Calculated properties

HfTaMn (Imma, No. 74) | r²SCAN | real permittivity ε′ at 633 nm 4.4 | dielectric loss factor ε″ at 633 nm wavelength 31
YAuIn₂ (P4/mmm, No. 123) | r²SCAN | Fermi-level density of states 0.43 per eV per atom
CuTiSn2S5 (Cmc21) | r2SCAN+rVV10 | ⟨q_Bader⟩(Cu) 0.54 e | ⟨q_Bader⟩(Ti) 1.82 e | ⟨q_Bader⟩(Sn) 1.20 e | ⟨q_Bader⟩(S) -0.95 e
Sr4RhGe (C2/c) | r²SCAN | average QTAIM atomic volume of Sr 26.5 Å³ | average QTAIM atomic volume of Rh 41.7 Å³ | average QTAIM atomic volume of Ge 56.6 Å³
BSe2 (P21/c) | r2SCAN+rVV10 | me* 2.30 m_e
Na₃Sc₃ZrSe₈ (R3̄m, No. 166) | HSE06 | calculated bandgap 1.84 eV
Ca2Pd21Si6 (Fm-3m) | r²SCAN | E_f -0.67 eV per atom
Na₃Sr₃Bi₂Sb (P6̄2m, No. 189) | r2SCAN+rVV10 shifted to the HSE06 gap | calculated absorption edge offset above Eg 0.15 eV | threshold energy for direct absorption of 10 per micrometer 2.12 eV | direct contribution to the absorption coefficient at 589 nm 9.7 per μm | maximum theoretical PV efficiency for a 0.5-micrometer-thick absorber (direct absorption only) 29.0 %
TlCuMnS₃ (P2₁/m, No. 11) | r²SCAN | μ_Cu -0.05 μ_B | μ_Mn 3.32 μ_B
C₁₂H₉FN₂O (Cc, No. 9) | r2SCAN+rVV10 | electron effective mass perpendicular to the bc plane 9.7 m_e | me* along b 13 m_e | effective mass of electrons along the crystallographic c axis 25 m_e
Sc₈SbTe₃ (Pm, No. 6) | r²SCAN | average QTAIM atomic volume of Sc 16.5 Å³ | average QTAIM atomic volume of Sb 38.6 Å³ | average QTAIM atomic volume of Te 37.3 Å³
Nd₂Rh₂In (P4/mbm, No. 127) | r²SCAN | spectral width of the hyperbolic regime 0.00 eV | mean ε2 over 800–2500 nm (interband only, no Drude term) 50
CsV₃O(PO₄)(P₂O₇)₂ (Cm, No. 8) | r2SCAN+U | electron DOS mass mde 3.1 m_e | effective density of states in the conduction band at room temperature 1.4e+20 cm⁻³ | gap to the next-higher conduction band in the same spin channel 0.02 eV | absolute energy difference between the majority- and minority-spin conduction band edges 0.88 eV | hole effective mass 5.2 m_e | density-of-states mass md* for holes 4.2 m_e
YbSnTeO₆ (P312, No. 149) | r²SCAN | number of electrons in occupied 2p states per O atom 4.8 | occupied O 2p band centre relative to EF -5.78 eV
ScZrCo₁₀ (Pmmm, No. 47) | r²SCAN | Fermi-level density of states 0.85 per eV per atom
YRuRhSn (F4̄3m, No. 216) | r²SCAN | absorption cross section per unit volume of a small sphere in water from 400 to 700 nm 12 μm²/μm³ | absorption cross section per unit volume of a small sphere in water from 700 to 1350 nm 4.8 μm²/μm³
Ag₃Sc₃TiS₈ (R3̄m, No. 166) | r²SCAN | C11 132 GPa | C12 43.7 GPa | C13 46.5 GPa | C33 87.0 GPa | C44 1.3 GPa | C14 -2.5 GPa
half-Heusler YbPtSb | r²SCAN | CIE 1976 lightness 68 | a* -3 | colour coordinate b* -6 | C* value in CIELAB color space 7
PaCo₆Si₄ (P6̄m2, No. 187) | r²SCAN | magnetization M 0.00 μB/atom
Tl3W2Cl9 (P63/mmc) | r2SCAN+U+rVV10 | C11 40.7 GPa | C12 17.2 GPa | C13 12.4 GPa | C33 37.0 GPa | C44 1.4 GPa
KCrSnSe₄ (Pm, No. 6) | r2SCAN+rVV10 shifted to the HSE06 gap | RI (λ = 589 nm, ⊥ ab plane) 2.69 | refractive index along the b axis at 589 nm 3.17 | refractive index at 589 nm for light polarized along a 3.19
NaBBr₃ (P2₁/c, No. 14) | r2SCAN+rVV10 shifted to the HSE06 gap | threshold energy for direct absorption of 1 per micrometer 5.81 eV | calculated absorption edge offset above Eg 0.22 eV | threshold energy for direct absorption of 10 per micrometer 6.04 eV | direct contribution to the absorption coefficient at 589 nm 0.00 per μm | maximum theoretical PV efficiency for a 0.5-micrometer-thick absorber (direct absorption only) 0.0 %
KTlSr₂Cl₆ (R3, No. 146) | r2SCAN+SOC | VB spin splitting 0.00 meV | magnitude of the conduction-band spin splitting 32 meV | spin-splitting parameter α of the conduction band 0.24 eV Å
MnAgZn₃ (Cmcm, No. 63) | r²SCAN | number of electrons in occupied 3d states per Mn atom 5.7 | occupied Mn 3d band centre relative to EF -3.16 eV | number of electrons in occupied 4d states per Ag atom 9.9 | occupied Ag 4d band centre relative to EF -5.27 eV | number of electrons in occupied 3d states per Zn atom 10 | occupied Zn 3d band centre relative to EF -7.79 eV